crystal & method & remark & standard deviation over sites of the transition level (+2/0) [eV] & standard deviation over sites of the transition level (+2/0, after any downhill hop at each charge) [eV] & standard deviation over sites of the transition level (+2/0, with both charges kept at one site) [eV] \\
\hline
an O vacancy in amorphous In-Ga-Sn-Zn oxide (In:Ga:Sn:Zn = 2:1:1:2) & DFT (r2SCAN) & a learned potential made the glass; not checked against measurements; the RPA puts such levels lower in energy; some of its traps are shallow in r2SCAN, and may ionise in a larger cell & 0.34 & 0.26 & 0.38 \\